Within v2-sregTM, the (10-10) facet of δ-Pd2Al3 (slab thickness = 14.6 Å) is found to have a work function Φ of 4.58 eV.
The (10-10) facet of Hf6GaP2 (P-62m, no. 189) (slab thickness = 18.5 Å) was studied in HSE06, where its work function Φ equals 3.67 eV.
The (100) facet of Pt3Cu4 (I4/mmm, no. 139) (slab thickness = 5.5 Å) was studied in PBEsol, where its work function Φ equals 5.53 eV.
The (110) facet of Ta2Mo3 (P4/mmm, no. 123) (slab thickness = 9.0 Å) was studied in PBEsol, where its work function Φ equals 4.63 eV.
Within r2SCAN, the (010) facet of FeAsSe (P21/c, no. 14) (slab thickness = 8.7 Å) is found to have a work function Φ of 4.71 eV.
Within PBEsol, the (100) surface of Ta4Nb5 (I4/mmm) (19.7 Å film) is found to have a work function Φ of 3.74 eV.
A (101)-oriented film of FeAu4 (approximately 8 Å thick, {551} in cubic notation) was studied in PBEsol, where its work function Φ equals 5.07 eV.
Within GAM, the (100) facet of YCuAs2 (I4/mmm, no. 139) (slab thickness = 7.7 Å) is found to have a work function Φ of 4.22 eV.
The (001) surface of ScPtGe (Pnma) (11.1 Å film) was studied in PBEsol, where its work function Φ equals 3.51 eV.
A (11-20) film of NiCuAl3 (about 8 Å thick) was studied in vdW-DF2, where its work function Φ equals 4.52 eV.
The (101) surface of LaY2Sc2 (P4/mbm) (11.5 Å film) was studied in AM05, where its work function Φ equals 2.09 eV.
A (10-10)-oriented film of YPt2Sn (thickness ≈ 12 Å, Au substituted for the outermost Pt) was studied in optPBE-vdW, where its work function Φ equals 3.96 eV.
The (100) facet of YRh2Ga2 (P4/nmm, no. 129) (slab thickness = 8.4 Å) was studied in r2SCAN, where its work function Φ equals 4.00 eV.
As(S) (next to 1 Ti and 2 Zr) in a sheet of Zr3TiS8 (1 out of 24) was studied in r2SCAN, where its work function Φ equals 6.49 eV.
The (010) facet of HfTiN2 (Pmmn, no. 59) (slab thickness = 6.6 Å) was studied in r2SCAN, where its work function Φ equals 2.28 eV.
The (001) surface of TaNb2W8 (C2/m) (6.9 Å film) was studied in N12, where its work function Φ equals 3.51 eV.
The (111) facet of Zr3Sn (Pm-3m, no. 221) (slab thickness = 12.7 Å) was studied in r2SCAN, where its work function Φ equals 4.07 eV.
Neutral v(Al) in a sheet of AlGeTe3 (40-site supercell) was studied in LDA (remark: doubtful), where its work function Φ equals 5.55 eV.
Within r2SCAN, the (100) facet of Y2Pd2Cu3 (C2/m, no. 12) (slab thickness = 8.9 Å) is found to have a work function Φ of 3.29 eV.
The (110) surface of WRu2Ga (P4/mmm) (8.4 Å film) was studied in HSE06, where its work function Φ equals 4.86 eV.
The (10-10) facet of Ni3Cu5In4 (P-3m1, no. 164) (slab thickness = 7.4 Å) was studied in r2SCAN, where its work function Φ equals 4.43 eV.
Within PBEsol, the (001) surface of W6Ag (C2/m) (10.5 Å film) is found to have a work function Φ of 4.29 eV.
Within PBEsol, a (001)-oriented film of Ag4Cu (t_film ≈ 11 Å, surface ∥ parent {103}_tet) is found to have a work function Φ of 4.32 eV.
The (100) facet of LaAg2Zn2 (I4/mmm, no. 139) (slab thickness = 8.5 Å) was studied in HSE12s, where its work function Φ equals 3.44 eV.